Relaxed structures from a DFT study of these cases:
- interstitial He in IrAl (Pm-3m)
- a neutral Al vacancy in IrAl (Pm-3m)
- He trapped at a vacancy of Al in IrAl (Pm-3m)
- a neutral Ir vacancy in IrAl (Pm-3m)
- He trapped at a vacancy of Ir in IrAl (Pm-3m)
- He migration by the interstitial mechanism in IrAl (Pm-3m)

They can include metastable forms, forms that only their symmetry keeps from distorting, and reference structures, such as a clean host or a free molecule. Many lattices were held, and may come from another functional. Learned potentials proposed many of the starting structures, and made any amorphous part.

A supercell (54 Al, 1 He and 54 Ir atoms), relaxed in r2SCAN:
109
Lattice="8.9813 0 8.9813 0 8.9813 8.9813 -8.9813 0 8.9813" pbc="T T T"
Ir -2.991 0 2.995
Al -1.495 1.5 4.491
Al 1.518 1.517 4.492
Ir -5.988 0.001 5.992
Ir -2.992 0.004 5.991
Ir 0.002 0.001 5.992
Ir 2.992 0 5.992
Ir -2.995 2.99 5.986
Ir 0.001 2.991 5.992
Ir 3.002 3.001 6.035
Ir -0.003 5.978 5.98
Al -4.491 1.5 7.488
Al -1.494 1.495 7.487
Al 1.5 1.498 7.488
Al 4.487 1.496 7.49
Al -1.501 4.478 7.481
Al 1.498 4.486 7.49
Ir -5.99 0.004 8.986
Ir -2.989 0 8.984
Ir 0.006 0.005 8.987
Ir -2.988 2.992 8.982
Ir 0 2.987 8.982
Ir 2.995 2.994 8.994
Ir 5.991 2.993 8.984
Ir -3.001 5.979 8.979
Ir -0.007 5.957 8.974
Ir 2.994 5.99 8.984
Al -7.803 1.174 10.176
Al -4.487 1.517 10.499
Al -1.494 1.498 10.481
Al 1.497 1.496 10.479
Al 4.485 1.494 10.477
Al 7.454 1.498 10.481
Al -4.478 4.502 10.479
Al -1.492 4.486 10.479
Al 1.495 4.483 10.477
Al 4.489 4.487 10.479
Al -1.516 7.464 10.484
Al 1.499 7.452 10.481
He -6.944 2.041 10.995
Ir -2.99 0 11.974
Ir 2.996 0.01 11.978
Ir -2.946 3 11.984
Ir 0.011 2.995 11.978
Ir 2.988 2.986 11.971
Ir 5.967 2.99 11.972
Ir 8.961 3.02 12.004
Ir -2.986 5.995 11.98
Ir 0.001 5.989 11.977
Ir 2.991 5.966 11.972
Ir 5.986 5.985 11.973
Ir 0 8.98 11.978
Ir 3.021 8.96 12.004
Ir -5.816 3.164 12.149
Al -4.478 1.495 13.485
Al -1.491 1.496 13.469
Al 1.495 1.494 13.467
Al 4.489 1.496 13.471
Al -7.485 4.502 13.485
Al -4.431 4.548 13.532
Al -1.484 4.493 13.477
Al 1.497 4.487 13.471
Al 4.481 4.48 13.463
Al 7.48 4.482 13.465
Al -4.487 7.496 13.477
Al -1.495 7.485 13.48
Al 1.501 7.485 13.472
Al 4.484 7.479 13.465
Ir 2.99 2.989 14.95
Ir -2.984 2.997 14.979
Ir 0.002 2.992 14.973
Ir -5.983 5.996 14.979
Ir -2.978 6.002 14.986
Ir 0.005 5.988 14.973
Ir 2.991 5.985 14.967
Ir 5.971 5.97 14.953
Ir 5.979 8.977 14.961
Al -1.515 1.501 16.449
Al 1.501 1.5 16.441
Al 7.423 7.421 16.405
Al -7.479 7.465 16.449
Al -4.487 4.493 16.479
Al -1.492 4.495 16.471
Al 1.501 4.489 16.469
Al 4.485 4.484 16.46
Al -4.485 7.487 16.471
Al -1.486 7.495 16.477
Al 1.496 7.486 16.469
Al 4.479 7.48 16.462
Ir 8.847 8.845 17.829
Ir 3.028 3.027 17.939
Ir 0.006 2.99 17.968
Ir -2.992 5.988 17.968
Ir 0.002 5.991 17.966
Ir 2.993 5.992 17.963
Ir 2.988 8.98 17.963
Ir 5.959 8.973 17.956
Al -1.494 4.488 19.464
Al 1.518 4.494 19.48
Al -4.492 7.486 19.464
Al -1.494 7.486 19.46
Al 1.5 7.487 19.463
Al 4.487 7.488 19.461
Ir 0.001 5.99 20.956
Ir 3.002 6.034 20.966
Ir 0 8.98 20.951
Al -1.5 7.48 22.442
Al 1.497 7.489 22.451
Ir -0.007 8.973 23.923

A supercell (53 Al, 1 He and 54 Ir atoms), relaxed in r2SCAN:
108
Lattice="8.9813 0 8.9813 0 8.9813 8.9813 -8.9813 0 8.9813" pbc="T T T"
Al -1.432 1.497 4.491
He 1.497 1.497 4.491
Ir -3.005 0.003 5.984
Ir -0.024 3.018 6.011
Al 1.497 1.497 7.419
Al -4.492 1.497 7.484
Al -1.488 1.497 7.475
Al 4.481 1.497 7.475
Al -1.486 4.48 7.474
Al 1.497 4.482 7.476
Ir -5.991 0.004 8.971
Ir -2.994 0.001 8.981
Ir 0.003 0.004 8.992
Ir 2.99 0.004 8.992
Ir 5.987 0.001 8.981
Ir -2.994 2.993 8.981
Ir 0.004 2.99 8.992
Ir 2.99 2.99 8.992
Ir 5.987 2.993 8.981
Ir -2.994 5.987 8.981
Ir 0 5.988 8.981
Ir 2.993 5.988 8.981
Al -7.485 1.496 10.543
Al -4.5 1.497 10.487
Al -1.496 1.497 10.479
Al 1.497 1.497 10.476
Al 4.49 1.497 10.479
Al 7.494 1.497 10.487
Al -4.502 4.48 10.489
Al -1.496 4.489 10.479
Al 1.497 4.49 10.479
Al 4.489 4.489 10.479
Al -1.487 7.495 10.489
Al 1.497 7.494 10.487
Ir -2.983 0.004 11.979
Ir 0.003 0.003 11.978
Ir 2.991 0.003 11.978
Ir 5.976 0.004 11.979
Ir -5.964 3.018 11.951
Ir -2.983 2.99 11.979
Ir 0.003 2.991 11.978
Ir 2.99 2.991 11.978
Ir 5.976 2.99 11.979
Ir -2.994 5.987 11.976
Ir 0.003 5.976 11.979
Ir 2.99 5.976 11.979
Ir 5.988 5.987 11.976
Ir -0.024 8.957 11.952
Al -4.556 1.496 13.472
Al -1.5 1.497 13.472
Al 1.497 1.497 13.472
Al 4.493 1.497 13.472
Al -7.485 4.426 13.472
Al -4.5 4.481 13.472
Al -1.496 4.49 13.472
Al 1.497 4.493 13.472
Al 4.49 4.49 13.472
Al 7.494 4.481 13.472
Al -4.492 7.485 13.472
Al -1.488 7.494 13.472
Al 1.496 7.548 13.471
Al 4.482 7.493 13.472
Ir -2.983 0.003 14.965
Ir 0.003 0.003 14.966
Ir 2.991 0.003 14.966
Ir -5.964 3.018 14.993
Ir -2.983 2.99 14.965
Ir 0.003 2.991 14.966
Ir 2.99 2.991 14.966
Ir 5.977 2.99 14.965
Ir -5.991 5.998 14.965
Ir -2.994 5.987 14.968
Ir 0.003 5.977 14.965
Ir 2.99 5.976 14.965
Ir 5.988 5.987 14.968
Ir -0.024 8.957 14.993
Ir 3.018 8.957 14.992
Al -1.496 1.497 16.465
Al 1.497 1.497 16.468
Al -4.501 4.48 16.455
Al -1.496 4.489 16.465
Al 1.497 4.49 16.465
Al 4.489 4.489 16.465
Al -7.485 7.485 16.465
Al -4.492 7.486 16.465
Al -1.487 7.495 16.455
Al 1.497 7.494 16.457
Al 4.48 7.495 16.455
Al 7.486 7.486 16.465
Ir 0.003 0.004 17.952
Ir 0.004 2.99 17.952
Ir 2.99 2.99 17.952
Ir -2.994 5.987 17.963
Ir 0 5.988 17.963
Ir 2.993 5.988 17.963
Al -1.486 4.48 19.47
Al 1.497 4.482 19.468
Al -4.501 7.495 19.47
Al -1.496 7.486 19.46
Al 1.497 7.485 19.46
Al 4.489 7.486 19.46
Ir -0.024 3.018 20.933
Ir -5.963 8.957 20.933
Ir 0.003 5.999 20.96
Ir 2.99 5.999 20.96
Al -1.496 7.485 22.453
Al 1.497 7.482 22.453
Ir 0.003 5.999 23.947

A supercell (54 Al, 1 He and 53 Ir atoms), relaxed in r2SCAN:
108
Lattice="8.9813 0 8.9813 0 8.9813 8.9813 -8.9813 0 8.9813" pbc="T T T"
He 0 0 0.001
Ir -2.995 0.001 2.997
Ir 0.001 0 3.025
Ir 2.997 0.001 2.997
Ir 0.001 2.997 2.997
Al -1.491 1.493 4.488
Al 1.493 1.493 4.488
Ir -5.984 0.001 5.985
Ir -2.992 0.001 5.989
Ir 0.001 0.001 6.008
Ir 2.994 0.001 5.989
Ir 5.986 0.001 5.985
Ir -2.992 2.993 5.989
Ir 0.001 2.994 5.989
Ir 2.993 2.993 5.989
Ir 0.001 5.986 5.985
Al -4.494 1.492 7.489
Al -1.492 1.493 7.488
Al 1.493 1.493 7.488
Al 4.495 1.492 7.489
Al -1.491 4.495 7.489
Al 1.493 4.495 7.489
Ir -5.958 0.001 8.982
Ir -2.972 0.001 8.982
Ir 0.001 0.001 8.982
Ir 2.974 0.001 8.982
Ir 5.959 0.001 8.982
Ir -5.985 2.996 8.982
Ir -2.993 2.994 8.982
Ir 0.001 2.974 8.982
Ir 2.994 2.994 8.982
Ir 5.986 2.996 8.982
Ir -2.995 5.986 8.982
Ir 0.001 5.959 8.982
Ir 2.996 5.986 8.982
Al -7.542 1.439 10.422
Al 7.543 1.44 10.422
Al -1.438 7.543 10.422
Al 1.44 7.543 10.423
Al -4.494 1.492 10.475
Al -1.492 1.493 10.475
Al 1.493 1.493 10.475
Al 4.495 1.492 10.475
Al -4.49 4.491 10.477
Al -1.491 4.495 10.475
Al 1.493 4.495 10.475
Al 4.491 4.491 10.477
Ir -2.992 0.001 11.975
Ir 0.001 0.001 11.955
Ir 2.994 0.001 11.975
Ir -5.993 2.988 11.97
Ir -2.992 2.993 11.974
Ir 0.001 2.994 11.975
Ir 2.993 2.993 11.974
Ir 5.994 2.988 11.97
Ir -2.987 5.994 11.97
Ir 0.001 5.986 11.979
Ir 2.989 5.994 11.97
Al -4.49 1.495 13.472
Al -1.491 1.493 13.476
Al 1.493 1.493 13.476
Al 4.491 1.495 13.472
Al -7.487 4.491 13.472
Al -4.49 4.491 13.472
Al -1.494 4.491 13.472
Al 1.495 4.491 13.472
Al 4.491 4.491 13.472
Al 7.488 4.491 13.472
Al -4.49 7.488 13.472
Al -1.491 7.49 13.469
Al 1.493 7.49 13.469
Al 4.491 7.488 13.472
Ir 0.001 0.001 14.939
Ir -2.987 2.988 14.975
Ir 0.001 2.997 14.966
Ir 2.988 2.988 14.975
Ir -5.993 5.994 14.975
Ir -2.992 5.989 14.971
Ir 0.001 5.989 14.97
Ir 2.993 5.989 14.971
Ir 5.994 5.994 14.975
Al -1.438 1.44 16.522
Al 1.44 1.44 16.522
Al -4.49 4.491 16.468
Al -1.491 4.487 16.47
Al 1.493 4.487 16.47
Al 4.491 4.491 16.468
Al -7.542 7.543 16.523
Al -4.494 7.49 16.47
Al -1.492 7.489 16.47
Al 1.493 7.489 16.47
Al 4.495 7.49 16.47
Al 7.543 7.543 16.523
Ir 0.001 3.023 17.963
Ir -2.993 5.989 17.963
Ir 0.001 6.009 17.963
Ir 2.994 5.989 17.963
Al -1.491 4.487 19.456
Al 1.493 4.487 19.456
Al -4.494 7.49 19.456
Al -1.492 7.489 19.456
Al 1.493 7.489 19.456
Al 4.495 7.49 19.456
Ir -2.992 5.989 20.955
Ir 0.001 5.989 20.956
Ir 2.993 5.989 20.955
Al -1.491 7.49 22.457
Al 1.493 7.49 22.457
